First-principles data

2H delafossite cuprous chromite | spin-polarised G0W0@r²SCAN | G0W0 quasiparticle energy of the lowest unoccupied d level measured from EC (r2SCAN start): 0.00 eV